Within r2SCANh, copper tungsten sulfide (P-42c) is found to have a volume of 23 Å³/atom. the platinum gold germanide Pt2Au4Ge (I4/mmm) was studied in r²SCAN, where its spin polarisation of the current, negative for the minority spin equals 0.00 %, its lowest plasma frequency of any direction equals 5.86 eV, its highest plasma frequency of any direction equals 7.12 eV, its resistivity times mean free path equals 11.5 10⁻¹⁶ Ω m², its resistivity times mean free path, along the best axis equals 11.3 10⁻¹⁶ Ω m² and its resistivity times mean free path, along the worst axis equals 11.6 10⁻¹⁶ Ω m². orthorhombic yttrium tungstate (Pbcn) (temperature: 300) was studied in Boltzmann equation in r2SCAN, where its mean width of the phonons, as a share of their frequency, in r2SCAN at 300 K equals 26.1 %. tin sesquisulfide (P63/mmc) was studied in vdW-DF-cx, where its formation energy equals -0.4 eV/atom. As measured, Sn2S3 (Pnma) has a formation enthalpy of -263.59 kJ/mol, or -0.54639 eV/atom (298 K). Within strained cells' stresses (r2SCAN+rVV10), Bi2GaAsTe6 (R3) (temperature: 900, bands: hse06, carriers: holes, doping: 19) is found to have a longitudinal modulus, as AMSET was given it of 42 GPa. Within r²SCAN, the lanthanum gadolinium iron oxide LaGdFe2O6 (Pm) (remark: the magnetic order is undecided) is found to have a largest atomic moment of 6.88 μB, a magnetisation of 0.66 T and a lead of parallel spins over the best other order of -77.5 meV per magnetic atom. the strontium gold aluminum oxide Sr3Au2Al2O5 (I213) was studied in r²SCAN, where its shear modulus equals 36 GPa and its Young's modulus equals 95 GPa. the barium zinc germanide BaZnGe3 (I4mm) was studied in r²SCAN, where its bulk modulus equals 58 GPa. The (011) surface of CsRb2Ta3O6(BO3)2 (Amm2) was studied in r²SCAN, where its surface energy equals 1.0 J/m2. Within HSE06+D3, AuBeCuGeTe4 (I-4) is found to have a computed least direct gap of 1.18 eV, a density of 6.95 g/cm³ and an energy above competing phases of 28 meV/atom. The (100) surface of ThCu5Sn intermetallic (Pnma) was studied in r2SCAN+rVV10, where its surface energy equals 1.7 J/m2. Within r²SCAN, Ag3Au2In intermetallic (C2/m) is found to have a bulk modulus of 110 GPa. tetragonal SnTiO3 was studied in r2SCAN, for one domain at 0 K, where its size of the longitudinal piezoelectric coefficient d along c equals 32.2 pC/N. the manganese telluride Mn3Te (P-1) was studied in r²SCAN (remark: the magnetic order is undecided), where its net magnetic moment equals 0.0 μB/atom. Within r²SCAN, the (110) surface of Hf4NiPt3 (Pmm2) (no spin) is found to have a surface energy of 1.8 J/m2. Ca3MgAl6O13 (R3m) was studied in r2SCAN, quasi-harmonic to first order, where its mean linear thermal expansion at 300 K by r2SCAN equals 2.2 10⁻⁶/K, its mean linear thermal expansion from 300 to 1000 K by r2SCAN equals 3.8 10⁻⁶/K, its mean Grüneisen parameter at 300 K by r2SCAN equals 0.33 and its thermal pressure coefficient at 300 K by r2SCAN equals 0.65 MPa/K.